{"formula": "NbRuBi", "sg": "F-43m", "xc": "PET-OMat-S+D3(BJ) (machine-learned potential)", "Hill shear modulus [GPa]": 47.51, "Hill-averaged Young's modulus [GPa]": 129.6, "elastic stiffness constant C11 [GPa]": 237.5, "elastic stiffness constant C12 [GPa]": 119.9, "elastic stiffness constant C44 [GPa]": 41.19, "Poisson's ratio (Hill)": 0.364}
{"formula": "Y2Mg", "sg": "P4/mmm", "xc": "LDA", "N(E) within ~0.2 eV of E_F [states/eV per atom]": 1.262}
{"formula": "ordered AlAs0.4P0.6", "sg": "R3m", "case": "(0001) in-plane biaxial strain of -0.75%", "xc": "r2SCAN+D4", "calculated VBM–CBM gap [eV]": 1.54}
{"formula": "TaNb2Se6H3", "sg": "Cm", "xc": "SevenNet-0+D3(BJ) (machine-learned potential)", "volume [Å^3/atom]": 18.2}
{"formula": "V2MoS6", "sg": "R-3", "case": "+0.8% [11-20] uniaxial strain", "xc": "rVV10", "volume [Å^3/atom]": 17.9}
{"formula": "Hf2CSe", "sg": "R3m", "xc": "AM05", "N(E) within ~0.2 eV of E_F [states/eV per atom]": 0.115}
{"formula": "Ba2PSbO6", "sg": "Fm-3m", "xc": "PBEsol", "ρ [g/cc]": 6.680, "mean distance to the closest neighbouring atom [Å]": 2.026, "lattice parameter a [Å]": 8.044, "average distance from the P site to its 6 nearest neighbors [Å]": 1.755}
{"formula": "InAl4N2As3", "sg": "I-4m2", "xc": "WC", "N(E) within ~0.2 eV of E_F [states/eV per atom]": 0.120}
{"formula": "SrBi2O4", "sg": "R-3m", "xc": "CHGNet 0.3.0+D3(BJ) (machine-learned potential)", "lowest zone-center optical phonon frequency (negative if imaginary) [cm^-1]": 39.67}
{"formula": "NiCa4", "sg": "Pm-3m", "xc": "r2SCAN", "remark": "without LO-TO splitting", "top zone-centre optical mode [cm^-1]": 200}
{"formula": "MgK2H3F", "sg": "Immm", "case": "under 6 GPa pressure", "xc": "r2SCAN", "volume [Å^3/atom]": 13.4}
{"formula": "Al3CuIr2Y3", "sg": "P-62m", "case": "with the lattice vectors of Y3Ni2CuAl3", "xc": "HISS", "calculated VBM–CBM gap [eV]": 0.00}
{"formula": "ordered In0.5Al0.5P0.25Sb0.5As0.25", "sg": "C2", "case": "with the lattice vectors of Ga2Al2PSb2As", "xc": "PBEsol", "lowest zone-center optical phonon frequency (negative if imaginary) [cm^-1]": 35.27}
{"formula": "BaLi2SbP", "sg": "I4mm", "xc": "M11", "calculated VBM–CBM gap [eV]": 4.50}
{"formula": "ZrSn2Se6", "sg": "R-3", "case": "-3.6% biaxial strain parallel to (0001), zero out-of-plane strain", "xc": "rVV10", "calculated VBM–CBM gap [eV]": 0.00}
{"formula": "Al2Mg2Se5", "sg": "P-3m1", "xc": "HSE06+D3(BJ)", "calculated VBM–CBM gap [eV]": 2.23}